- tetragonal ordered HgSe0.8Te0.2 in I-4m2, tetragonal: PET-OMat-S (machine-learned potential) atomic volume 32.0 Å3/atom